PBEsol gives the (010) surface of NbW3Mo2 (Imma) (9.5 Å film) a surface energy of 4.01 J/m2. SevenNet-0 (machine-learned potential) predicts that neutral Vac_Ag in rhombohedral AgF₂H (R3̄m, No. 166) (32-atom supercell, elemental reference states) has a formation energy of 0.38 eV. r2SCAN gives orthorhombic ZrNiB₄ (Cmmm, No. 65) a volume of 8.9 Å³/atom. HSE12s gives a (010)-oriented surface of orthorhombic BeZnS₂ (Pmn2₁, No. 31) (14.5 Å thick film) (remark: doubtful: it includes the strain energy of another functional's geometry) a surface energy of 0.56 J/m2. r2SCAN gives monoclinic Ni₄Cu (C2/m, No. 12) a bulk modulus of 205 GPa. LDA predicts that the (11-20) surface of VMo3Ga2C2 (P3m1) (6.0 Å film) has a calculated band gap of 0.00 eV. TASK predicts that Br substituting for S (site 1 of 3) in In2Ga2S3Te (P3m1) (1 in 12) (remark: doubtful) has a calculated widest gap near the Fermi level of 1.094 eV. GAM gives the (11-20) surface of TaMo2CN2 (P-6m2) (4.3 Å film) a density of states within about 0.2 eV of the Fermi level of 0.702 states/eV per atom. OFR2 predicts that a neutral Mo vacancy in Ta2W2MoN5 (P-6m2) (40-atom cell) has a density of states within about 0.4 eV of the Fermi level of 0.329 states/eV per atom. r2SCAN gives a neutral Se-on-In antisite in InSnSe3 (P-1) (30-atom cell) a density of states within about 0.4 eV of the Fermi level of 0.215 states/eV per atom. PBEsol predicts that neutral Vac_N (next to 2 Al, 2 In and 2 Sc) in monoclinic Sc₄In₂AlN₇ (C2/m, No. 12) (42 atoms per supercell) has a calculated widest gap near the Fermi level of 0.537 eV and a calculated gap between filled and empty levels of 0.000 eV. HSE06 predicts that Ti_Ga (site 1 of 2) in hexagonal Ga₂S₃ (1 in every 12 substituted) has a calculated widest gap near the Fermi level of 2.348 eV, a calculated gap between filled and empty levels of 2.348 eV, a net spin moment of the cell of 1 μB and a largest spin moment on one atom of 0.831 μB. Experimentally, undoped Ga2S3 (Cc) has a band gap of 2.8 eV. mBEEF gives neutral Zr_Nb in trigonal Zr₃NbAl₂C₂ (P3m1, No. 156) (32 atoms per supercell) a density of states within about 0.4 eV of the Fermi level of 0.358 states/eV per atom. r2SCAN+SOC gives Al_Ga in tetragonal ZrAuGa₂ (P4/mmm, No. 123) (1 in every 16 substituted) (remark: doubtful: it includes the strain energy of another functional's geometry) a substitution energy of -0.14 eV. PBEsol gives neutral In_Mg (next to 4 In, 6 Mg and 2 Zn) in monoclinic ordered Mg₂.₅Zn₀.₅In (C2/m, No. 12) (32-atom supercell, elemental reference states) a formation energy of 0.00 eV. r2SCAN+D4 predicts that tetragonal LaGaAl₃ (I4mm, No. 107) has a density of states within about 0.4 eV of the Fermi level of 0.442 states/eV per atom.